gas-phase ion-pair formation e⁻ + Mo(NMe2)4 → Mo(NMe2)3⁺ + NMe2⁻ + e⁻ by ωB97M-V//ωB97X-D3(BJ) (remark: not checked against measurements; a ground state's spin is unsure) -> thermochemical onset at 0 K 8.26 eV
F-atom loss on electron ionization of gaseous CF3CF2CHF2 (products: CF3CF2CHF⁺ + F + 2 e⁻), parent molecule: 1,1,1,2,2,3,3-heptafluoropropane by PBE0-D3(BJ)//ωB97X-D3(BJ) -> thermochemical onset at 0 K 14.44 eV
gas-phase electron-impact dissociative ionization RhBr2 + e⁻ → Br⁺ + RhBr + 2e⁻ by ωB97M-V//ωB97X-D3(BJ) (remark: not checked against measurements) -> thermochemical onset at 0 K 14.09 eV
electron-attachment-induced fragmentation of vapor-phase SbCl2Br into SbClBr⁻ and neutral Cl by r2SCAN-D4//ωB97X-D3(BJ) (remark: not checked against measurements; a ground state's spin is unsure) -> thermochemical onset at 0 K 1.43 eV
electron-attachment-induced cleavage of vapor-phase Si(CF3)F into neutral Si(CF3) and the atomic fluorine anion by ωB97M-V//ωB97X-D3(BJ) (remark: not checked against measurements) -> thermochemical onset at 0 K 2.99 eV
gas-phase dissociative ionization e⁻ + GaCl(OMe) → Ga(OMe)⁺ + Cl + 2 e⁻ by B2GP-PLYP-D3(BJ)//ωB97X-D3(BJ) (remark: not checked against measurements) -> thermochemical onset at 0 K 11.18 eV
Mo(PF3)⁺ + PF3 + 2e⁻ channel in electron ionization of gas-phase Mo(PF3)2 by ωB97M-V//ωB97X-D3(BJ) (remark: not checked against measurements; a ground state's spin is unsure) -> thermochemical onset at 0 K 7.52 eV
gas-phase dissociative ionization e⁻ + Ru(allyl)2 → Ru(allyl) + allyl⁺ + 2 e⁻ by ωB97M-V//ωB97X-D3(BJ) (remark: not checked against measurements; unsure, as CCSD(T) disagrees; a ground state's spin is unsure) -> thermochemical onset at 0 K 11.07 eV
H⁻ formation from gaseous GeHCl2 by electron-induced ion-pair dissociation, leaving GeCl2⁺ by PBE0-D3(BJ)//ωB97X-D3(BJ) (remark: not checked against measurements) -> thermochemical onset at 0 K 10.74 eV
the gas-phase dissociative ionization e⁻ + AlCl3(C2H4) → AlCl2(C2H4)⁺ + Cl + 2 e⁻ by PBE0-D3(BJ)//ωB97X-D3(BJ) (remark: not checked against measurements) -> thermochemical onset at 0 K 11.55 eV
F-atom loss on electron ionization of gaseous CoF4 (products: CoF3⁺ + F + 2 e⁻) by B2GP-PLYP-D3(BJ)//ωB97X-D3(BJ) (remark: not checked against measurements; a ground state's spin is unsure) -> thermochemical onset at 0 K 14.83 eV
electron-attachment-induced fragmentation of vapor-phase AsH(CF3) into As(CF3)⁻ and neutral H by PBE0-D3(BJ)//ωB97X-D3(BJ) (remark: not checked against measurements) -> thermochemical onset at 0 K 1.19 eV